{"formula": "GaN", "sg": "P6₃mc, no. 186", "xc": "r²SCAN", "E_form [eV per atom]": -0.15}
{"formula": "Ca₂Y₆BiSe₇", "sg": "Fm3̄m, no. 225", "xc": "r²SCAN", "E_form [eV per atom]": -1.96}
{"formula": "(NF3)2·HF", "sg": "C2", "xc": "r2SCAN+rVV10", "E_form [eV per atom]": -0.75}
{"formula": "CuB₃SeS₃", "sg": "Immm, no. 71", "xc": "r²SCAN", "E_form [eV per atom]": -0.33}
{"formula": "AgFe₂Se₃", "sg": "Pnma, no. 62", "xc": "r²SCAN", "E_form [eV per atom]": -0.35}
{"formula": "Cu2Si3B2S10", "sg": "C222", "xc": "r²SCAN", "E_form [eV per atom]": -0.56}
{"formula": "CaPt6O8", "sg": "Pm-3", "xc": "SCAN", "E_form [eV per atom]": -1.07}
{"formula": "CsTaW₆SbO₂₄(NO₂)", "sg": "R3, no. 146", "xc": "r2SCAN+U", "E_form [eV per atom]": -2.05}
{"formula": "MgMn₄S₅", "sg": "I4/mmm, no. 139", "xc": "r²SCAN", "E_form [eV per atom]": -1.19}
{"formula": "K₃(O₂)Br", "sg": "P4/mmm, no. 123", "xc": "r2SCAN+rVV10", "E_form [eV per atom]": -1.43}
{"formula": "Pt₃Ge₂", "sg": "P3̄m1, no. 164", "xc": "PBEsol", "E_form [eV per atom]": -0.34}
{"formula": "Ti₃BeB₅", "sg": "R32, no. 155", "xc": "r²SCAN", "E_form [eV per atom]": -0.95}
{"formula": "HgCd2SeS2", "sg": "Cmc21", "xc": "r2SCAN+rVV10", "E_form [eV per atom]": -0.58}
{"formula": "Li₂PdAu", "sg": "P4/mmm, no. 123", "xc": "r²SCAN", "E_form [eV per atom]": -0.50}
{"formula": "ordered Mg₀.₅Zn₀.₅Te", "sg": "P3m1, no. 156", "xc": "r2SCAN+rVV10", "E_form [eV per atom]": -0.75}
{"formula": "ZnGa₄ON₄", "sg": "P3m1, no. 156", "xc": "r²SCAN", "E_form [eV per atom]": -0.83}